First-principles data

At the RPBE at r2SCAN's lattice level, a hydrogen interstitial defect (H_i) in fluorite CaF2 (charge +1, D2h symmetry) shows an interatomic distance d_H–F from the defect H, averaged over 2 adjacent F atoms of 1.131 angstrom and a H···F distance from the defect H atom to the nearest acceptor it points toward of 1.132 angstrom.